Calculations on interstitial S (S_i) diffusion in orthorhombic zirconium disilicide in Cmcm (S substitutional on a Si site by kick-out in the ground state, highest saddle of [100] migration, S coordinated by 4 Si + 3 Zr, host Si atoms off their lattice sites) with r²SCAN yield a S Bader charge of -1.18 e and a volume of the S atom's Bader basin of 19.1 Å³.
With r²SCAN, we obtain for a vacancy of S next to interstitial H in 2H-MoS2 in P63/mmc (2H polytype, at the measured lattice, charge +1, atom: S with 3 Mo at 2.39 to 2.41 Å, 4.0 Å from the defect) a S Bader charge q (ground state) of -0.59 e and a Bader charge difference Δq of S (defective minus pristine crystal) of 0.03 e.